Simulation summary

Li₅AgSb₂O₈ (P-4) by AM05 => electron band mass 0.44 m_0